[LDA] orthorhombic Cs2SICl3Br2 [Fmm2, No. 42] (remark: doubtful: it includes the strain energy of another functional's geometry): E_mix (ref. Cs2SCl4Br2 and Cs2SI4Br2, both I4/mmm) = 16.67 meV atom⁻¹
[WC] orthorhombic Cs2SI2Cl2Br2 [Fmmm, No. 69] (remark: doubtful: it includes the strain energy of another functional's geometry): E_mix (ref. Cs2SCl4Br2 and Cs2SI4Br2, both I4/mmm) = -20.52 meV atom⁻¹